When a Ta substitutional on Lu in zircon-type lutetium orthovanadate (1 of 6 replaced) is calculated with DFT (PBEsol) (remark: doubtful: the moment doesn't fit the electron count, so bands are partly filled on this k-mesh), the M$_{tot}$ per cell is 1.185 μ_B and the largest atomic spin magnetic moment is 0.262 μ_B.
We ran r2SCAN meta-GGA on a Ca substitutional on K (9-fold site) in trigonal potassium indium bromide KInBr$_{3}$ in P-3, trigonal (1 of 8 replaced) and found that its M$_{tot}$ per cell is 1 μ_B and its largest atomic spin magnetic moment is 0.217 μ_B.
We ran DD-PBE0 on a N substitutional on S (site 2 of 3) in trigonal Pb$_{6}$S$_{5}$Se in P-3m1, trigonal (1 of 15 replaced) (remark: doubtful) and found that its M$_{tot}$ per cell is 0.987 μ_B and its largest atomic spin magnetic moment is 0.092 μ_B.
When a Sn substitutional on Te in altaite (lead telluride) (1 of 16 replaced) is calculated with TASK (remark: doubtful: the moment doesn't fit the electron count, so bands are partly filled on this k-mesh), the M$_{tot}$ per cell is 1 μ_B and the largest atomic spin magnetic moment is 0.300 μ_B.
When an In substitutional on Si in C-type lutetium pyrosilicate (1 of 8 replaced) is calculated with MVS, the M$_{tot}$ per cell is 1.015 μ_B and the largest atomic spin magnetic moment is 0.623 μ_B.
We ran DFT (PBEsol) on a Ge substitutional on In (site 1 of 2) in monoclinic yttrium scandium indium nitride Y$_{3}$Sc$_{3}$In$_{2}$N$_{8}$ in Pm, monoclinic (1 of 4 replaced) (remark: doubtful: the moment doesn't fit the electron count, so bands are partly filled on this k-mesh) and found that its M$_{tot}$ per cell is 0.834 μ_B and its largest atomic spin magnetic moment is 0.142 μ_B.
We ran DFT (PBEsol) on a Na substitutional on Sr in cubic strontium calcium oxide SrCa$_{3}$O$_{4}$ in Pm-3m, cubic (1 of 4 replaced) and found that its M$_{tot}$ per cell is 1 μ_B and its largest atomic spin magnetic moment is 0.107 μ_B.
When an As substitutional on Se (site 2 of 3) in trigonal Cd$_{5}$Se$_{5}$TeZn in P3, trigonal (1 of 15 replaced) is calculated with DFT (PBEsol) (remark: doubtful), the M$_{tot}$ per cell is 0.500 μ_B and the largest atomic spin magnetic moment is 0.107 μ_B.
We ran DFT (PBEsol) on Er substituting for Sc in thortveitite-type Sc2Ge2O7 in C2/m (1 in 6) and found that its M$_{tot}$ per cell is 3 μ_B and its largest atomic spin magnetic moment is 2.872 μ_B.
When a neutral missing C atom in monoclinic CGa$_{3}$N$_{3}$Si in Pm, monoclinic (cell size N$_{atoms}$ = 32) is calculated with DFT-LDA (remark: doubtful: the moment doesn't fit the electron count, so bands are partly filled on this k-mesh), the M$_{tot}$ per cell is 1.855 μ_B and the largest atomic spin magnetic moment is 0.278 μ_B.
We ran optPBE-vdW on a P substitutional on O (5-fold site) in orthorhombic cadmium stannate (1 of 16 replaced) (remark: doubtful) and found that its M$_{tot}$ per cell is 0.499 μ_B and its largest atomic spin magnetic moment is 0.110 μ_B.
When Sc substituting for Pb in tetragonal PbTiO3 in P4mm (1 in 8) is calculated with r2SCAN+rVV10, the M$_{tot}$ per cell is 1 μ_B and the largest atomic spin magnetic moment is 0.149 μ_B.
We ran revTPSS on a neutral Ge vacancy (site 2 of 2) in SnGe2Si3N8 in Pm (28-atom cell) and found that its M$_{tot}$ per cell is 4 μ_B and its largest atomic spin magnetic moment is 0.887 μ_B.
We ran r2SCAN meta-GGA on a Bi substitutional on Zn in triclinic B$_{3}$KO$_{6}$Zn in P-1, triclinic (1 of 4 replaced) and found that its M$_{tot}$ per cell is 1 μ_B.
When a neutral missing Si atom (site 1 of 2) in JBW zeolite silica (cell size N$_{atoms}$ = 36) is calculated with DFT-LDA, the M$_{tot}$ per cell is 4 μ_B and the largest atomic spin magnetic moment is 0.539 μ_B.
When a Ti substitutional on As in trigonal As$_{2}$BaO$_{8}$Zr in P-3, trigonal (1 of 6 replaced) is calculated with PBEsol+U, the M$_{tot}$ per cell is 1 μ_B and the largest atomic spin magnetic moment is 0.458 μ_B.
We ran PBEsol+SOC on O substituting for F (site 1 of 2) in Li2TiF6 in P42/mnm (8.33% O) and found that its M$_{tot}$ per cell is 1 μ_B, its largest atomic spin magnetic moment is 0.715 μ_B and its maximum on-site orbital magnetic moment (absolute value) is 0.013 μ_B.
When Co substituting for Zn in Cu2ZnGeTe4 in I-42m (1 in 4) is calculated with PBEsol+SOC (remark: doubtful: the moment doesn't fit the electron count, so bands are partly filled on this k-mesh), the M$_{tot}$ per cell is 2.408 μ_B, the largest atomic spin magnetic moment is 1.818 μ_B and the maximum on-site orbital magnetic moment (absolute value) is 0.175 μ_B.
When a Ga substitutional on Mg in pseudobrookite magnesium dititanate (1 of 6 replaced) is calculated with r2SCAN meta-GGA, the M$_{tot}$ per cell is 1 μ_B and the largest atomic spin magnetic moment is 0.089 μ_B.
We ran r2SCAN+rVV10 on a neutral native O interstitial in monoclinic strontium chromium niobium oxide Sr$_{2}$CrNbO$_{6}$ in C2/m, monoclinic (cell size N$_{atoms}$ = 30) (remark: not the ground state) and found that its M$_{tot}$ per cell is 9 μ_B and its largest atomic spin magnetic moment is 2.470 μ_B.
When a neutral missing O atom in tetragonal americium oxychloride in P4/nmm, tetragonal (cell size N$_{atoms}$ = 24) is calculated with HSE12, the M$_{tot}$ per cell is 50 μ_B and the largest atomic spin magnetic moment is 5.476 μ_B.
We ran r2SCAN meta-GGA on a F substitutional on O (5-fold site) in trigonal Al$_{2}$O$_{7}$Rb$_{2}$Sb$_{2}$ in P-3m1, trigonal (1 of 14 replaced) and found that its M$_{tot}$ per cell is 1 μ_B.
We ran HISS on neutral Nb on the Te site in monoclinic Br$_{3}$NbTe in P2/c, monoclinic (cell size N$_{atoms}$ = 40) and found that its M$_{tot}$ per cell is 1 μ_B and its largest atomic spin magnetic moment is 1.101 μ_B.
When Ni substituting for Co in CoPtF6 in R-3 (1 in 4) is calculated with DFT (PBEsol), the M$_{tot}$ per cell is 11 μ_B and the largest atomic spin magnetic moment is 2.588 μ_B.
When a Na substitutional on Mg in chalcopyrite magnesium silicon phosphide (1 of 16 replaced) is calculated with HSE06 hybrid DFT (remark: doubtful), the M$_{tot}$ per cell is 1 μ_B.
When an In substitutional on Pb in monoclinic BiFO$_{2}$Pb in P2$_{1}$/m, monoclinic (1 of 6 replaced) is calculated with DFT-LDA, the M$_{tot}$ per cell is 1 μ_B and the largest atomic spin magnetic moment is 0.462 μ_B.
We ran r2SCAN meta-GGA on an Y substitutional on Ba (Y_Ba) in Ba2LaRuO6 in R-3, no. 148 (1 in 6) (remark: not the ground state) and found that its M$_{tot}$ per cell is 8 μ_B and its largest atomic spin magnetic moment is 1.704 μ_B.
We ran HSE06 hybrid DFT on a Mn substitutional on W in trigonal tantalum tungsten molybdenum nitride TaWMo$_{3}$N$_{5}$ in P3m1, trigonal (1 of 4 replaced) (remark: doubtful) and found that its M$_{tot}$ per cell is 3.487 μ_B.
When a Sn substitutional on As (site 2 of 2) in tetragonal titanium nickel arsenide Ti$_{3}$Ni$_{4}$As$_{4}$ in I-42m, tetragonal (1 of 12 replaced) is calculated with DFT (PBEsol) (remark: doubtful: the moment doesn't fit the electron count, so bands are partly filled on this k-mesh), the M$_{tot}$ per cell is 0.765 μ_B and the largest atomic spin magnetic moment is 0.113 μ_B.
When an In substitutional on Sn in monoclinic cadmium gallium tin oxide CdGa$_{2}$SnO$_{6}$ in C2/c, monoclinic (1 of 4 replaced) is calculated with DFT (PBEsol), the M$_{tot}$ per cell is 1 μ_B and the largest atomic spin magnetic moment is 0.190 μ_B.
We ran DFT (PBEsol) on a neutral Li vacancy in RbLiBr2 in Immm (40-atom cell) and found that its M$_{tot}$ per cell is 1 μ_B and its largest atomic spin magnetic moment is 0.328 μ_B.
We ran v2-sregTM on P substituting for Se in MgZn2SSe2 in I-4m2 (1 in 10) and found that its M$_{tot}$ per cell is 1.001 μ_B and its largest atomic spin magnetic moment is 0.289 μ_B.